DFT results

monoclinic GdMoO5 (P2_1/c, No. 14)
functional: r²SCAN
remark: the magnetic order is undecided
net spin moment: 0.0 Bohr magnetons per atom

Y2ZrGeSe6 (Pnnm)
functional: r2SCAN+rVV10
net spin moment: 0.0 Bohr magnetons per atom

Nb5N4 (R-3m)
functional: r²SCAN
net spin moment: 0.0 Bohr magnetons per atom

triclinic AgZnAlO3 (P1, No. 1)
functional: r²SCAN
net spin moment: 0.0 Bohr magnetons per atom

orthorhombic Sc4Si3 (Pmc2_1, No. 26)
functional: r²SCAN
remark: the magnetic order is undecided
net spin moment: 0.2 Bohr magnetons per atom

GdBiO3 (Cc)
functional: r²SCAN
remark: the magnetic order is undecided
net spin moment: 0.5 Bohr magnetons per atom

Sc2Ti3IrO12 (P312)
functional: r2SCAN+U
remark: the magnetic order is undecided
net spin moment: 0.0 Bohr magnetons per atom

monoclinic MoSi3 (P2_1/m, No. 11)
functional: r²SCAN
net spin moment: 0.0 Bohr magnetons per atom